PBEsol+DMFT predicts that ScRhIn5 (P4/mmm) has a largest lasting moment of a d shell in the paramagnet of 0.000 μB, a largest instantaneous moment of a d shell of 1.114 μB and a mass enhancement of the quasiparticles of 1.019.

MACE-MPA-0 (machine-learned potential) predicts that Ti2Co3NiAl10 (Amm2) (-1.6% uniaxial strain along [010]) has a volume of 14 Å³/atom.

rVV10 predicts that WPtS3Se (P3m1) has a volume of 20 Å³/atom.

r2SCAN+D3(BJ) predicts that C10H16O5 (P1) (at 1 GPa) has a lowest optical phonon at the zone centre (negative if imaginary) of 70.96 cm⁻¹.

HSE06 gives BaZrPb2O6 (P4mm) a theoretical smallest direct gap of 2.666 eV.

PBEsol predicts that K2NiH4 (I4/mmm) has a bulk modulus of 17 GPa.

GAM predicts that Nb8Re (I4/mmm) (under an applied pressure of 12 GPa) has a volume of 17 Å³/atom.

evGW0@r2SCAN predicts that Ga2BPAs2 (Imm2) (under biaxial strain of +2% in the (001) plane) has a theoretical smallest direct gap of 1.376 eV.